[PET-OMAD-S (machine-learned potential)] HfTiZnIn (P4mm): lowest zone-centre optic mode frequency (negative when imaginary) = 95.69 cm⁻¹
[SevenNet-l3i5 (machine-learned potential)] Ta2Ru3Al (Cmmm) (remark: doubtful: it relaxed to a cell whose proportions differ from the given one's by over 8%): lowest zone-centre optic mode frequency (negative when imaginary) = 46.16 cm⁻¹